First-principles data

We ran rSCAN on Pb2ZrHfO6 (space group Pmm2) (+2% biaxial strain in the (001) plane, other dimensions held) and found that its effective mass of electrons is 0.34 m_e.
When SrPbTi2O6 (space group Imm2) is calculated with r²SCAN, the effective mass of electrons is 0.78 m_e.
When Ge8S2Se5Te (space group Pm) (+2% uniaxial strain along [100], other dimensions held) is calculated with r²SCAN (remark: doubtful: the result may have an error that comes from the set-up or the analysis), the effective mass of electrons is 0.29 m_e.
When GeSi2O6 (space group C2) (+1.5% (100) biaxial strain, out-of-plane dimension fixed) is calculated with r²SCAN, the effective mass of electrons is 0.53 m_e.
We ran PBE+D3(BJ) on Sn3S2Se4 (space group R3) and found that its effective mass of electrons is 0.29 m_e.
We ran r²SCAN on MgZnF4 (space group Cmmm) and found that its effective mass of electrons is 0.52 m_e.
When K2LiFeF6 (space group P-3m1) is calculated with AM05 (remark: doubtful), the effective mass of electrons is 9.18 m_e.
When a free-standing 2D crystal of Sn3Ge5S4Se4 (+2% in-plane biaxial strain) is calculated with PBEsol, the effective mass of electrons is 0.20 m_e.
We ran PW91 on NaBiTi2O6 (sodium bismuth titanate) (space group P4mm) (remark: doubtful: it relaxed to a cell whose proportions differ from the given one's by over 8%) and found that its effective mass of electrons is 0.91 m_e.
When GaIn2BN4 (space group Pm) is calculated with r²SCAN, the effective mass of electrons is 0.14 m_e.
We ran PBE on CdZnSSe (space group P3m1) (same cell size and shape as HgZnSSe) and found that its effective mass of electrons is 0.09 m_e.
When Ga3P2As (space group P3m1) is calculated with GLLB-SC (remark: doubtful), the effective mass of electrons is 0.20 m_e.